According to LC-ωPBE-D3(BJ)/SMD//B3LYP-D4, the aqueous cleavage of the Si-O bond of Si(OH)2F-OSiH3 (a cluster model of SiO2) by acetic acid (3 further explicit waters, etchant at 1 mol/L, associative path) (remark: this method missed its lab check) has a Gibbs energy of the reactant complex relative to the separated reactants (25 °C) of 14.7 kJ/mol, a Gibbs energy of the first intermediate relative to the separated reactants (adduct, 25 °C) of 49.3 kJ/mol, a Gibbs energy of the second intermediate relative to the separated reactants (adduct, 25 °C) of 67.9 kJ/mol, a Gibbs energy of the third transition state relative to the separated reactants (Si-O breaks, 25 °C) of 82.7 kJ/mol and a Gibbs energy of the product complex relative to the separated reactants (25 °C) of 48.1 kJ/mol. At the LC-ωPBE-D3(BJ)/SMD//B3LYP-D4 level, the aqueous cleavage of the Si-N bond of Si(NHSiH3)3-NH2 (a cluster model of silicon nitride) by NH2OH (by its O) (microsolvated by 3 extra waters, 1 mol/L etchant, associative route) (remark: this method missed its lab check) shows a Gibbs energy of the reactant complex relative to the separated reactants (25 °C) of 20.4 kJ/mol, a Gibbs energy of the first transition state relative to the separated reactants (Si-O forms, 25 °C) of 69.1 kJ/mol, a Gibbs energy of the intermediate relative to the separated reactants (adduct, 25 °C) of 13.6 kJ/mol, a Gibbs energy of the second transition state relative to the separated reactants (Si-N breaks, 25 °C) of 20.4 kJ/mol and a Gibbs energy of the product complex relative to the separated reactants (25 °C) of -16.0 kJ/mol. At the LC-ωPBE-D3(BJ)/SMD//B3LYP-D4 level, the reaction in which peracetic acid oxidizes the Si–Ge bond of the SiGe model cluster SiH2(OH)–GeH3 in water (explicit solvation by 3 extra waters, 1 molar etchant, oxidation in more than one elementary step) (remark: this method missed its lab check) shows a Gibbs energy of the reactant complex relative to the separated reactants (25 °C) of 16.4 kJ/mol, a Gibbs energy of the first transition state relative to the separated reactants (Si-O forms and 2 H transfers, 25 °C) of 67.6 kJ/mol, a Gibbs energy of the first intermediate relative to the separated reactants (adduct, 25 °C) of 65.6 kJ/mol, a Gibbs energy of the second intermediate relative to the separated reactants (adduct, 25 °C) of 31.4 kJ/mol, a Gibbs energy of the third transition state relative to the separated reactants (Si-O forms, Ge-O forms, Si-Ge breaks and O-O breaks, 25 °C) of 102.1 kJ/mol and a Gibbs energy of the product complex relative to the separated reactants (25 °C) of -443.2 kJ/mol. According to PBE0-D3(BJ)/SMD//B3LYP-D4, the aqueous cleavage of the Si-H bond of SiH-H on an edge of a ten-atom cage cut from silicon and capped with H, as on a (100) face (a cluster model of silicon) by water (microsolvated by 3 additional waters, in pure water, direct adduct-free channel) (remark: this method missed its lab check) has a Gibbs energy of the reactant complex relative to the separated reactants (25 °C) of 18.5 kJ/mol, a Gibbs energy of the transition state relative to the separated reactants (Si-O forms, Si-H breaks and 4 H transfers, 25 °C) of 119.8 kJ/mol and a Gibbs energy of the product complex relative to the separated reactants (25 °C) of -27.8 kJ/mol. At the PBE0-D3(BJ)/SMD//B3LYP-D4 level, the aqueous cleavage of the Si-O bond of Si(OH)3-OCH3 (a cluster model of deposited SiO2) by acid hydrolysis with H3O⁺ (microsolvated by 3 extra waters, 1 mol/L etchant, associative route) (remark: this method missed its lab check; probably too high, as the hydronium must stay beside the bond) shows a Gibbs energy of the reactant complex relative to the separated reactants (25 °C) of 19.0 kJ/mol, a Gibbs energy of the first transition state relative to the separated reactants (Si-O forms and H transfer, 25 °C) of 67.5 kJ/mol, a Gibbs energy of the intermediate relative to the separated reactants (adduct, 25 °C) of 60.8 kJ/mol, a Gibbs energy of the second transition state relative to the separated reactants (Si-O breaks and H transfer, 25 °C) of 64.1 kJ/mol and a Gibbs energy of the product complex relative to the separated reactants (25 °C) of 19.5 kJ/mol. According to r²SCAN-D4/SMD//B3LYP-D4, HF-mediated Sn–O bond scission in the SnO2 model cluster Sn(OH)2F-OSn(OH)3 in water (3 additional explicit H₂O, etchant at 1 mol L⁻¹, path starting with binding of the new group at the metal center) (remark: this method missed its lab check; includes the metal's uptake of water; the metal may hold too few waters; forms with a further bridge, which can be much lower, were left out) has a Gibbs energy of the reactant complex relative to the separated reactants (25 °C) of -95.7 kJ/mol, a Gibbs energy of the first transition state relative to the separated reactants (Sn-F forms and 2 H transfers, 25 °C) of -76.1 kJ/mol, a Gibbs energy of the intermediate relative to the separated reactants (with the bond whole and a new group other than water on the metal, 25 °C) of -122.4 kJ/mol and a Gibbs energy of the product complex relative to the separated reactants (25 °C) of -113.9 kJ/mol. At the r²SCAN-D4/SMD//B3LYP-D4 level, hydrolysis of Si(OSiH3)2F–OSiH3 (a cluster mimicking SiO2) at the Si–O bond promoted by HF(aq) (microsolvated by 3 extra waters, 1 mol/L etchant, associative route) (remark: this method missed its lab check) shows a Gibbs energy of the reactant complex relative to the separated reactants (25 °C) of 24.1 kJ/mol, a Gibbs energy of the first transition state relative to the separated reactants (Si-O forms, 25 °C) of 56.3 kJ/mol, a Gibbs energy of the intermediate relative to the separated reactants (adduct, 25 °C) of 43.9 kJ/mol, a Gibbs energy of the second transition state relative to the separated reactants (Si-O breaks and 3 H transfers, 25 °C) of 57.7 kJ/mol and a Gibbs energy of the product complex relative to the separated reactants (25 °C) of 29.5 kJ/mol. At the r²SCAN-D4/SMD//B3LYP-D4 level, aqueous Ge–H oxidation of germanium, modeled as a GeH(GeH3)2-H cluster, with H2O2 as the oxidant (extra explicit H2O: 6, etchant: 1 mol/L, mechanism: one-step oxidation) (remark: this method missed its lab check) shows a Gibbs energy of the reactant complex relative to the separated reactants (25 °C) of 28.1 kJ/mol, a Gibbs energy of the transition state relative to the separated reactants (Ge-O forms, H-O forms, Ge-H breaks, O-O breaks and H transfer, 25 °C) of 89.0 kJ/mol and a Gibbs energy of the product complex relative to the separated reactants (25 °C) of -334.5 kJ/mol. According to ωB97M-V/SMD//B3LYP-D4, the aqueous cleavage of the Si-Si bond of SiH(OH)-SiH2 in the ring SiH(OH)(SiH2)3 (a cluster model of amorphous silicon) by F⁻ (microsolvated by 3 extra waters, 1 mol/L etchant, associative route) (remark: this method missed its lab check) has a Gibbs energy of the reactant complex relative to the separated reactants (25 °C) of 19.9 kJ/mol, a Gibbs energy of the first transition state relative to the separated reactants (Si-F forms, 25 °C) of 34.3 kJ/mol, a Gibbs energy of the first intermediate relative to the separated reactants (adduct, 25 °C) of 18.4 kJ/mol, a Gibbs energy of the second intermediate relative to the separated reactants (with the bond broken and a new group on the center, 25 °C) of -11.8 kJ/mol, a Gibbs energy of the third transition state relative to the separated reactants (H transfer, 25 °C) of 5.5 kJ/mol and a Gibbs energy of the product complex relative to the separated reactants (25 °C) of -105.6 kJ/mol. According to ωB97M-V/SMD//B3LYP-D4, the aqueous Si(NH2)(OH)2-OSiH3 + HF reaction (Si–O cleavage, silicon oxynitride cluster model) (microsolvated by 3 extra waters, 1 mol/L etchant, associative route) (remark: this method missed its lab check) has a Gibbs energy of the reactant complex relative to the separated reactants (25 °C) of 5.8 kJ/mol, a Gibbs energy of the first transition state relative to the separated reactants (Si-F forms, 25 °C) of 10.8 kJ/mol, a Gibbs energy of the first intermediate relative to the separated reactants (adduct, 25 °C) of -44.2 kJ/mol, a Gibbs energy of the second transition state relative to the separated reactants (Si-O forms, 25 °C) of 1.3 kJ/mol, a Gibbs energy of the second intermediate relative to the separated reactants (adduct, 25 °C) of -4.5 kJ/mol and a Gibbs energy of the third transition state relative to the separated reactants (3 H transfers, 25 °C) of 31.3 kJ/mol. At the LC-ωPBE-D3(BJ)/SMD//B3LYP-D4 level, the aqueous cleavage of the Si-O bond of SiH-O at a corner of the cage Si4O6, whose other corners bear H (a cluster model of hydrogen silsesquioxane) by HF with H3O⁺ (associative mechanism, 3 additional explicit waters, preformed etchant complex at 1 mol/L) (remark: this method missed its lab check) shows a Gibbs energy of the reactant complex relative to the separated reactants (25 °C) of 35.4 kJ/mol, a Gibbs energy of the first transition state relative to the separated reactants (Si-F forms and H transfer, 25 °C) of 46.2 kJ/mol, a Gibbs energy of the intermediate relative to the separated reactants (adduct, 25 °C) of 43.0 kJ/mol and a Gibbs energy of the product complex relative to the separated reactants (25 °C) of -47.8 kJ/mol. At the r²SCAN-D4/SMD//B3LYP-D4 level, the aqueous Si(OSiH3)2Cl-OSiH3 + HF2⁻ reaction (Si–O cleavage, SiO2 cluster model) (microsolvated by 3 extra waters, 1 mol/L etchant, associative route) (remark: this method missed its lab check) shows a Gibbs energy of the reactant complex relative to the separated reactants (25 °C) of 30.9 kJ/mol, a Gibbs energy of the first transition state relative to the separated reactants (Si-F forms, 25 °C) of 36.4 kJ/mol, a Gibbs energy of the first intermediate relative to the separated reactants (adduct, 25 °C) of 13.3 kJ/mol, a Gibbs energy of the second intermediate relative to the separated reactants (adduct, 25 °C) of 32.8 kJ/mol, a Gibbs energy of the third transition state relative to the separated reactants (Si-O breaks, 25 °C) of 46.7 kJ/mol and a Gibbs energy of the product complex relative to the separated reactants (25 °C) of -6.3 kJ/mol. At the LC-ωPBE-D3(BJ)/SMD//B3LYP-D4 level, the oxidation of the Ge–Ge bond in the germanium cluster model Ge(GeH3)3–GeH3 by peracetic acid in aqueous solution (extra explicit H2O: 3, etchant: 1 mol/L, mechanism: one-step oxidation) (remark: this method missed its lab check) shows a Gibbs energy of the reactant complex relative to the separated reactants (25 °C) of 21.9 kJ/mol, a Gibbs energy of the transition state relative to the separated reactants (2 Ge-O bonds form, Ge-Ge breaks and O-O breaks, 25 °C) of 176.0 kJ/mol and a Gibbs energy of the product complex relative to the separated reactants (25 °C) of -320.2 kJ/mol. According to ωB97M-V/C-PCM//B3LYP-D4, the aqueous cleavage of the Ge-H bond of GeH(GeH3)2-H (a cluster model of germanium) by OH⁻ (no further explicit waters, etchant at 1 mol/L, direct path with no adduct) (remark: this method missed its lab check; with so few waters the separated reactants lie too high, so the etchant seems too reactive) has a Gibbs energy of the reactant complex relative to the separated reactants (25 °C) of 16.1 kJ/mol, a Gibbs energy of the intermediate relative to the separated reactants (with the bond broken and a new group on the center, 25 °C) of 36.0 kJ/mol, a Gibbs energy of the second transition state relative to the separated reactants (H transfer, 25 °C) of 40.5 kJ/mol and a Gibbs energy of the product complex relative to the separated reactants (25 °C) of -3.8 kJ/mol. According to ωB97M-V/SMD//B3LYP-D4, the cleavage of the Sn–O bond by aqueous F⁻ in the Sn(OH)3-OSn(OH)3 cluster model of SnO2 (2 additional explicit H₂O, etchant at 1 mol L⁻¹, path starting with binding of the new group at the metal center) (remark: this method missed its lab check; includes the metal's uptake of water; the metal may hold too few waters; forms with a further bridge, which can be much lower, were left out) has a Gibbs energy of the reactant complex relative to the separated reactants (25 °C) of -63.9 kJ/mol, a Gibbs energy of the first transition state relative to the separated reactants (Sn-F forms and H transfer, 25 °C) of -53.5 kJ/mol, a Gibbs energy of the intermediate relative to the separated reactants (with the bond whole and a new group other than water on the metal, 25 °C) of -111.5 kJ/mol, a Gibbs energy of the second transition state relative to the separated reactants (Sn-O breaks, 25 °C) of -66.6 kJ/mol and a Gibbs energy of the product complex relative to the separated reactants (25 °C) of -74.9 kJ/mol. At the LC-ωPBE-D3(BJ)/SMD//B3LYP-D4 level, the aqueous cleavage of the Si-N bond of Si(OSiH3)2(OH)-NHSiH3 (a cluster model of silicon oxynitride) by H3PO4 (3 further explicit waters, etchant at 1 mol/L, associative path) (remark: this method missed its lab check) shows a Gibbs energy of the reactant complex relative to the separated reactants (25 °C) of 25.4 kJ/mol, a Gibbs energy of the first transition state relative to the separated reactants (Si-O forms, 25 °C) of 37.6 kJ/mol, a Gibbs energy of the intermediate relative to the separated reactants (adduct, 25 °C) of 7.1 kJ/mol, a Gibbs energy of the second transition state relative to the separated reactants (Si-N breaks, 25 °C) of 16.1 kJ/mol and a Gibbs energy of the product complex relative to the separated reactants (25 °C) of -33.2 kJ/mol. According to PBE0-D3(BJ)/SMD//B3LYP-D4, the aqueous cleavage of the Si-O bond of Si(OH)2-O in the ring Si(OH)2O(SiH2O)2 (a cluster model of strained SiO2) by water (helped by H3PO4) (microsolvated by 3 extra waters, 1 mol/L etchant, associative route) (remark: this method missed its lab check) has a Gibbs energy of the reactant complex relative to the separated reactants (25 °C) of 20.1 kJ/mol, a Gibbs energy of the first transition state relative to the separated reactants (Si-O forms, 25 °C) of 69.7 kJ/mol, a Gibbs energy of the first intermediate relative to the separated reactants (adduct, 25 °C) of 58.4 kJ/mol, a Gibbs energy of the second intermediate relative to the separated reactants (adduct, 25 °C) of 61.9 kJ/mol, a Gibbs energy of the third transition state relative to the separated reactants (Si-O breaks and H transfer, 25 °C) of 73.7 kJ/mol and a Gibbs energy of the product complex relative to the separated reactants (25 °C) of 6.7 kJ/mol. According to ωB97M-V/C-PCM//B3LYP-D4, the aqueous reaction Si(NH2)3-OSiH3 + H3O⁺ (acid hydrolysis of the Si-O bond, silicon oxynitride cluster model) (microsolvated by 3 extra waters, 1 mol/L etchant, associative route) (remark: this method missed its lab check) has a Gibbs energy of the reactant complex relative to the separated reactants (25 °C) of -25.5 kJ/mol, a Gibbs energy of the first transition state relative to the separated reactants (Si-O forms, 25 °C) of -4.0 kJ/mol, a Gibbs energy of the first intermediate relative to the separated reactants (adduct, 25 °C) of -27.9 kJ/mol, a Gibbs energy of the second transition state relative to the separated reactants (3 H transfers, 25 °C) of 2.6 kJ/mol, a Gibbs energy of the second intermediate relative to the separated reactants (adduct, 25 °C) of -83.4 kJ/mol and a Gibbs energy of the third transition state relative to the separated reactants (Si-O forms and 2 H transfers, 25 °C) of -8.7 kJ/mol. According to r²SCAN-D4/SMD//B3LYP-D4, the aqueous cleavage of the Al-F bond of [AlF(H2O)4-F]⁺ by F⁻ (3 additional explicit H₂O, etchant at 1 mol L⁻¹, path starting with binding of the new group at the metal center) (remark: this method missed its lab check) has a Gibbs energy of the reactant complex relative to the separated reactants (25 °C) of -27.7 kJ/mol, a Gibbs energy of the first transition state relative to the separated reactants (Al-F forms, 25 °C) of 11.4 kJ/mol, a Gibbs energy of the intermediate relative to the separated reactants (with the bond whole and a new group other than water on the metal, 25 °C) of -46.4 kJ/mol, a Gibbs energy of the second transition state relative to the separated reactants (Al-F breaks, 25 °C) of 11.7 kJ/mol and a Gibbs energy of the product complex relative to the separated reactants (25 °C) of -28.1 kJ/mol. At the r²SCAN-D4/SMD//B3LYP-D4 level, H3O⁺-promoted acid hydrolysis of the Si–N bond at the Si(OH)2-NH unit of the silicon nitride model ring Si(OH)2NH(SiH2NH)3 in water (microsolvated by 3 extra waters, 1 mol/L etchant, associative route) (remark: this method missed its lab check) shows a Gibbs energy of the reactant complex relative to the separated reactants (25 °C) of 15.9 kJ/mol, a Gibbs energy of the first transition state relative to the separated reactants (Si-O forms, 25 °C) of 41.0 kJ/mol, a Gibbs energy of the first intermediate relative to the separated reactants (adduct, 25 °C) of 36.2 kJ/mol, a Gibbs energy of the second intermediate relative to the separated reactants (adduct, 25 °C) of 38.9 kJ/mol and a Gibbs energy of the product complex relative to the separated reactants (25 °C) of -35.9 kJ/mol. At the r²SCAN-D4/SMD//B3LYP-D4 level, the aqueous cleavage of the Si-O bond of Si(OCH3)2(CH2OC(O)(C(CH3)(=CH2)))-OCH3 by OH⁻ (microsolvated by 3 extra waters, 1 mol/L etchant, associative route) (remark: this method missed its lab check) shows a Gibbs energy of the reactant complex relative to the separated reactants (25 °C) of 27.9 kJ/mol, a Gibbs energy of the first transition state relative to the separated reactants (Si-O forms, 25 °C) of 51.7 kJ/mol, a Gibbs energy of the intermediate relative to the separated reactants (adduct, 25 °C) of 5.7 kJ/mol, a Gibbs energy of the second transition state relative to the separated reactants (Si-O breaks and 2 H transfers, 25 °C) of 29.8 kJ/mol and a Gibbs energy of the product complex relative to the separated reactants (25 °C) of -26.2 kJ/mol. According to ωB97M-V/SMD//B3LYP-D4, the aqueous cleavage of the Si-Br bond of Si(SiH3)3-Br (a cluster model of silicon after a halogen's etch) by water (helped by NH4⁺) (microsolvated by 3 extra waters, 1 mol/L etchant, associative route) (remark: this method missed its lab check) has a Gibbs energy of the reactant complex relative to the separated reactants (25 °C) of 29.9 kJ/mol, a Gibbs energy of the first transition state relative to the separated reactants (Si-O forms, 25 °C) of 35.1 kJ/mol, a Gibbs energy of the intermediate relative to the separated reactants (adduct, 25 °C) of 20.9 kJ/mol, a Gibbs energy of the second transition state relative to the separated reactants (Si-Br breaks and H transfer, 25 °C) of 23.7 kJ/mol and a Gibbs energy of the product complex relative to the separated reactants (25 °C) of 11.9 kJ/mol. According to ωB97M-V/SMD//B3LYP-D4, the solution-phase Si-Si bond oxidation of SiH(SiH3)F-SiH3 (Si cluster model, oxidizer: H2O2, solvent: water) (explicit solvation by 3 extra waters, 1 molar etchant, oxidation in more than one elementary step) (remark: this method missed its lab check) has a Gibbs energy of the reactant complex relative to the separated reactants (25 °C) of 20.6 kJ/mol, a Gibbs energy of the intermediate relative to the separated reactants (adduct, 25 °C) of 42.2 kJ/mol, a Gibbs energy of the second transition state relative to the separated reactants (Si-O forms, Si-Si breaks, O-O breaks and H transfer, 25 °C) of 73.7 kJ/mol and a Gibbs energy of the product complex relative to the separated reactants (25 °C) of -504.6 kJ/mol. According to LC-ωPBE-D3(BJ)/SMD//B3LYP-D4, the oxidation of the Ge-H bond in the SiGe cluster model Ge(SiH3)F2-H by aqueous peracetic acid (explicit solvation by 3 extra waters, 1 molar etchant, oxidation in more than one elementary step) (remark: this method missed its lab check) has a Gibbs energy of the reactant complex relative to the separated reactants (25 °C) of 23.6 kJ/mol, a Gibbs energy of the intermediate relative to the separated reactants (adduct, 25 °C) of 40.7 kJ/mol, a Gibbs energy of the second transition state relative to the separated reactants (H-O forms, Ge-H breaks, O-O breaks and H transfer, 25 °C) of 151.8 kJ/mol and a Gibbs energy of the product complex relative to the separated reactants (25 °C) of -368.0 kJ/mol.